First-principles data

HSE06 gives neutral Vac_V in NbVO5 (P4/nmm) (28 atoms/cell) a theoretical largest energy gap near the Fermi level of 0.872 eV, a theoretical energy gap between occupied and unoccupied states of 0.872 eV, a total spin moment per cell of 5 Bohr magnetons and a maximum atom-resolved spin moment of 0.987 Bohr magnetons.
B1WC predicts that CsRbCdNiF6 (F-43m) (remark: not the ground state) has a cell volume per atom of 15.4 Å³/atom.